First-principles data

Task: estimate the r2SCAN+U result for manganostibite (AsMn7O12Sb).
Answer: stiffness coefficient c11 218 GPa, stiffness coefficient c12 89.3 GPa, stiffness coefficient c13 108 GPa, stiffness coefficient c22 227 GPa, stiffness coefficient c23 103 GPa and stiffness coefficient c33 173 GPa